Calculated properties

compound; space group; system; theory; remark; result; measured
PtS3SeZr; Pm; -; r2SCAN+rVV10; -; "hole mass (harmonic mean over directions) 1.005 m_e; median energy of the optical transitions 3.451 eV"; -
MgZnS2; Pmc21; -3.6% uniaxial strain along [010]; PBEsol+D3(BJ); -; hole mass (harmonic mean over directions) 0.589 m_e; -
As4Ca3Cu2Mg2; P-3m1; -; GGA-PBEsol; doubtful: the gap is so narrow that the bands may be inverted; hole mass (harmonic mean over directions) 0.122 m_e; -
15R-ZnS; R3m; -; r2SCAN meta-GGA; -; hole mass (harmonic mean over directions) 0.444 m_e; ZnS (phase not stated): hole mass 0.58 m_e (300 K, zincblende and wurtzite not distinguished)
BiNa2O4Y; P2/m; -; DFT-LDA; -; hole mass (harmonic mean over directions) 1.006 m_e; -
S2SeTeZn4; P3m1; -2% uniaxial strain along [0001]; r2SCAN meta-GGA; -; "hole mass (harmonic mean over directions) 0.336 m_e; energy relative to the unstrained cell 3.376 meV/atom; uniaxial stress, positive in tension -2.256 GPa"; -
MgMo5Se8; F-43m; -; r2SCAN meta-GGA; doubtful; hole mass (harmonic mean over directions) 1.298 m_e; -
AsLuO6Sr2; C2/m; -; WC; doubtful; hole mass (harmonic mean over directions) 1.991 m_e; -
Ga7InSSe7; P3m1; -; PBEsol+D3(BJ); -; hole mass (harmonic mean over directions) 0.268 m_e; -
HgMg2SeTe2; C222; -; GGA-PBEsol; -; hole mass (harmonic mean over directions) 0.375 m_e; -
LuNi2O6Ta; R3; -; GGA-PBEsol; doubtful; hole mass (harmonic mean over directions) 3.561 m_e; -
C11H17NO3; P1; -1.5% uniaxial strain along [001]; HSE06+D3(BJ); doubtful; hole mass (harmonic mean over directions) 5.798 m_e; -
InLuO3; R3c; -; HSE06 hybrid DFT; doubtful; hole mass (harmonic mean over directions) 2.263 m_e; -
Al2As3Ga; P3m1; +1.2% biaxial strain in the (0001) plane; GGA-PBEsol; -; "hole mass (harmonic mean over directions) 0.174 m_e; energy relative to the unstrained cell 3.124 meV/atom; mean in-plane stress, positive in tension 1.827 GPa"; -
ClH3Pb; Cmc21; at 1 GPa; HSE06+D3; doubtful; hole mass (harmonic mean over directions) 1.329 m_e; -
Al4Se4TeS; Pmm2; +3% biaxial strain in the (100) plane, other dimensions held; GGA-PBEsol; doubtful; hole mass (harmonic mean over directions) 1.554 m_e; -
BNaSe2; I-42d; -; r2SCAN meta-GGA; -; hole mass (harmonic mean over directions) 0.405 m_e; -
CN2OSe2; P212121; at 1 GPa; r2SCAN+D3(BJ); -; hole mass (harmonic mean over directions) 2.848 m_e; -
C12H4F4Cl2Se2; P-1; -1.5% uniaxial strain along [010]; rVV10; doubtful; hole mass (harmonic mean over directions) 1.090 m_e; -
AgGdOSe; P4/nmm; -; GGA-PBEsol; -; "hole mass (harmonic mean over directions) 0.380 m_e; shear modulus (Hill average) 39.45 GPa; Young's modulus (Hill average) 102.2 GPa; elastic constant C11 158.9 GPa; elastic constant C12 68.31 GPa; elastic constant C13 55.09 GPa"; -
CuGeLa3S7; P63; on the lattice of La3CuPbS7; GGA-PBEsol; -; hole mass (harmonic mean over directions) 1.059 m_e; -
AgBC4P4; P-43m; -; HSE06 hybrid DFT; doubtful; hole mass (harmonic mean over directions) 2.304 m_e; -
CdGeRb2Se4; I-4; +1.5% shear strain between [100] and [001]; GGA-PBEsol; -; "hole mass (harmonic mean over directions) 0.646 m_e; energy relative to the unstrained cell 0.192 meV/atom; shear stress 0.132 GPa"; -
HNaS; Aem2; on the lattice of AgHS; rev-vdW-DF2; -; hole mass (harmonic mean over directions) 1.100 m_e; -